{"compound": "C8 La1 Y3", "space_group": "Immm", "method": "vdW-DF2", "remark": "doubtful: it includes the strain energy of another functional's geometry", "alloy formation enthalpy from the I4/mmm parent compounds YC2 and LaC2 [meV atom⁻¹]": 29.59}